Simulation summary

Au5CoSn6 in #164 by vdW-DF => ΔE_f 0.01 eV/atom
SnZnO2 in #99, at 2 GPa by PBE+D3(BJ) => lattice parameter a 3.850 angstrom, c-axis lattice parameter 4.184 angstrom, crystallographic density D_x 5.785 g cm⁻³, mean nearest-neighbour distance 2.063 angstrom, min. Sn–1NN distance 2.217 angstrom, longest Sn–X distance (X = first-shell neighbor) 2.217 angstrom
Pb2CGe in #115 by PET-OMAD-S (machine-learned potential) => atomic volume 24.5 A^3/atom
LuNi5 in #191, -1.2% biaxial strain in the (11-20) plane by revPBE => near-Fermi-level density of states (DOS, window half-width ≈ 0.2 eV) 1.035 states/eV per atom, spin polarization near the Fermi level -14.85 %, highest spin moment of any atom 0.318 μB